According to DFT-r2SCAN, tetragonal YPd₅Be₂ (I4/mmm) has a phonon-limited resistivity at 300 K along the most conductive direction (r2SCAN) of 13.84 μΩ cm, a ρ_max/ρ_min over crystal directions in r2SCAN of 1.18, a r2SCAN electron-phonon resistivity at 77 K in the Ziman approximation of 2.09 μΩ cm, a phonon-limited (1/ρ)(dρ/dT) at T = 300 K of 0.39 % per K, a r2SCAN Drude scattering time τ at 300 K of 21.4 fs and a ħω_p (r²SCAN) of 3.86 eV.

According to HSE06+D3, monoclinic InAlS₃ (Cc) has a calculated electronic band gap of 2.79 eV.

At the DFT-r2SCAN level, NbP2O7 (P-1) shows a calculated electronic band gap of 0.72 eV.

At the DFT-r2SCAN level, cubic Zr₃Bi (Pm-3n) shows a cell volume per atom of 23.0 Å³/atom.

At the perturbation theory (r2SCAN) level, tetragonal lanthanum oxytelluride (I4/mmm) (temperature: 300, bands: hse06, carriers: holes, doping: 19) shows a high-frequency dielectric constant ε∞ used in the AMSET calculation of 6.2.

At the r2SCAN+rVV10 level, monoclinic Na₂TiO₃ (C2/c) shows a cell volume per atom of 13.1 Å³/atom.

At the DFT-r2SCAN level, orthorhombic Rb₂Ni₃S₄ (Fmmm) shows a cell volume per atom of 22.3 Å³/atom.

According to r2SCAN+rVV10 with independent particles and r2SCAN+rVV10's gap, GaAlSb2 (P3m1) has a high-frequency dielectric constant ε∞ in the independent-particle approximation of 12.38 and a difference in optical absorption threshold between polarizations of 0.39 eV.

At the DFT-r2SCAN level, trigonal Li₂HfN₂ (P-3m1) shows an ion-clamped dielectric constant of 6.43, a frequency of the lowest Γ-point optical mode of 192 1/cm and a top of the phonon spectrum at Γ with the LO–TO correction applied of 700 1/cm.

According to DFT-r2SCAN, orthorhombic mercury oxide has an ion-clamped dielectric constant of 5.56.

According to Boltzmann equation in PET-MAD, on a structure that the potential relaxed and DFT didn't, LuOF (P21/c) (temperature: 300) has an orientationally averaged κph at T = 300 K from the BTE with MLIP force constants of 7.16 W/(m·K), a lattice thermal conductivity (LTC) along the highest-LTC direction, MLFF-based BTE, 300 K of 8.81 W/(m·K), a lattice thermal conductivity along the least conductive direction at 300 K (BTE, machine-learned potential) of 5.32 W/(m·K), a ratio of κL along the most conductive direction to that along the least conductive at 300 K (Boltzmann transport, ML interatomic potential) of 1.65, an isotopically pure mean κL at 300 K (MLIP, BTE) of 7.16 W/(m·K) and an average fractional linewidth Γ/ω at T = 300 K from the phonon BTE with an ML potential of 2.0 %.

At the DFT-HSE06 level, triclinic Tc₄O₁₁F₆ (P-1) shows a calculated direct gap Eg^dir of 2.28 eV.